* skutterudite Ge3Ir2Se3: DFT (r2SCAN) number of electrons in occupied 4p states per Se atom 4.3, occupied Se 4p band center relative to the valence band maximum -4.01 eV
* rhombohedral Cr3Mg2NiS8 (space group R-3m): DFT (r2SCAN) number of electrons in occupied 3d states per Ni atom 8.5, E_F-referenced center of mass of the occupied Ni 3d partial DOS -2.58 eV, number of electrons in occupied 3d states per Cr atom 4.7, E_F-referenced center of mass of the occupied Cr 3d partial DOS -2.29 eV, number of electrons in occupied 3p states per S atom 4.9, E_F-referenced center of mass of the occupied S 3p partial DOS -3.14 eV
* Ag2BiAsTe4 (space group P2/m): r2SCAN+rVV10 number of electrons in occupied 4s states per As atom 2.0, E_F-referenced center of mass of the occupied As 4s partial DOS -10.75 eV, number of electrons in occupied 4p states per As atom 3.0, E_F-referenced center of mass of the occupied As 4p partial DOS -3.78 eV, number of electrons in occupied 5s states per Te atom 1.9, E_F-referenced center of mass of the occupied Te 5s partial DOS -11.27 eV
* orthorhombic LiMnNp2O8 (space group Cmmm): r2SCAN+U number of electrons in occupied 2p states per O atom 4.6, occupied O 2p band center relative to the valence band maximum -2.66 eV
* monoclinic AgBaSr5 (space group P2_1/m): DFT (r2SCAN) number of electrons in occupied 5p states per Ba atom 6.0, E_F-referenced center of mass of the occupied Ba 5p partial DOS -14.60 eV, number of electrons in occupied 4d states per Ag atom 9.9, E_F-referenced center of mass of the occupied Ag 4d partial DOS -4.92 eV
* tetragonal Al2BCaFe2 (space group P4/mmm): DFT (r2SCAN) number of electrons in occupied 3d states per Fe atom 6.9, E_F-referenced center of mass of the occupied Fe 3d partial DOS -2.44 eV, number of electrons in occupied 3p states per Al atom 2.5, E_F-referenced center of mass of the occupied Al 3p partial DOS -2.72 eV, number of electrons in occupied 2p states per B atom 2.7, E_F-referenced center of mass of the occupied B 2p partial DOS -3.31 eV
* TlBa2YO5 (space group Cmc21): DFT (r2SCAN) number of electrons in occupied 4d states per Y atom 1.3, occupied Y 4d band center relative to the valence band maximum -1.68 eV, number of electrons in occupied 2p states per O atom 5.1, occupied O 2p band center relative to the valence band maximum -1.26 eV
* WNi12Ga3 (space group P4/mmm): DFT (r2SCAN) number of electrons in occupied 4p states per Ga atom 2.5, E_F-referenced center of mass of the occupied Ga 4p partial DOS -4.37 eV
* InAsF6 (space group R-3): DFT (r2SCAN) number of electrons in occupied 5s states per In atom 1.9, occupied In 5s band center relative to the valence band maximum -0.40 eV, number of electrons in occupied 5p states per In atom 0.3, occupied In 5p band center relative to the valence band maximum -4.59 eV, number of electrons in occupied 4s states per As atom 0.6, occupied As 4s band center relative to the valence band maximum -10.77 eV
* monoclinic Nd2V2O4(SeO3)4·H2O (space group C2/c): DFT (r2SCAN) number of electrons in occupied 4p states per Se atom 2.1, occupied Se 4p band center relative to the valence band maximum -4.71 eV, number of electrons in occupied 2p states per O atom 4.8, occupied O 2p band center relative to the valence band maximum -2.58 eV
* orthorhombic CuRhTa (space group Ama2): DFT (r2SCAN) number of electrons in occupied 5d states per Ta atom 3.9, E_F-referenced center of mass of the occupied Ta 5d partial DOS -3.15 eV, number of electrons in occupied 4d states per Rh atom 8.3, E_F-referenced center of mass of the occupied Rh 4d partial DOS -3.26 eV, number of electrons in occupied 3d states per Cu atom 9.6, E_F-referenced center of mass of the occupied Cu 3d partial DOS -3.59 eV
* triclinic AsI5Sn (space group P-1): r2SCAN+rVV10 number of electrons in occupied 5p states per I atom 5.1, occupied I 5p band center relative to the valence band maximum -2.22 eV
* triclinic C20H19NO4S (space group P1): r2SCAN+rVV10 number of electrons in occupied 2p states per C atom 2.7, occupied C 2p band center relative to the valence band maximum -5.26 eV, number of electrons in occupied 1s states per H atom 0.7, occupied H 1s band center relative to the valence band maximum -5.90 eV, number of electrons in occupied 2p states per O atom 4.5, occupied O 2p band center relative to the valence band maximum -4.29 eV
* rhombohedral BiGdO3 (space group R-3): DFT (r2SCAN) number of electrons in occupied 5d states per Gd atom 1.2, occupied Gd 5d band center relative to the valence band maximum -2.83 eV, number of electrons in occupied 4f states per Gd atom 7.1, occupied Gd 4f band center relative to the valence band maximum -2.78 eV, number of electrons in occupied 6s states per Bi atom 1.7, occupied Bi 6s band center relative to the valence band maximum -8.26 eV
* Sc4NiIrCu2 (space group R-3m): DFT (r2SCAN) number of electrons in occupied 3d states per Cu atom 9.7, E_F-referenced center of mass of the occupied Cu 3d partial DOS -3.40 eV
* orthorhombic Cu14NiSi (space group Amm2): DFT (r2SCAN) number of electrons in occupied 3d states per Ni atom 9.0, E_F-referenced center of mass of the occupied Ni 3d partial DOS -1.78 eV, number of electrons in occupied 3d states per Cu atom 9.8, E_F-referenced center of mass of the occupied Cu 3d partial DOS -3.16 eV, number of electrons in occupied 3p states per Si atom 3.4, E_F-referenced center of mass of the occupied Si 3p partial DOS -4.77 eV